Mn₂Fe₃Zn₄ (space group #164), pressurized to 12 GPa; r²SCAN; average DOS within approximately ±0.2 eV of the Fermi level 0.378 states/eV per atom; spin polarisation in the vicinity of the Fermi level -30.88 %; largest local magnetic moment (spin contribution) 3.270 μB
Lu₂Pd₅B₄ (space group #69); GGA-PBEsol; atomic volume 13 A^3/atom
SmMn₂Sn₂ (space group #139); SCAN+rVV10; average DOS within approximately ±0.2 eV of the Fermi level 1.351 states/eV per atom; spin polarisation in the vicinity of the Fermi level 71.04 %; largest local magnetic moment (spin contribution) 5.466 μB
ordered TiGa₀.₅Al₁.₅ (space group #166), cell parameters taken from Hf₂GaAl₃; r²SCAN; avg. NN distance r_NN 2.757 Å; average distance from the Ti site to its 16 nearest neighbors 3.102 Å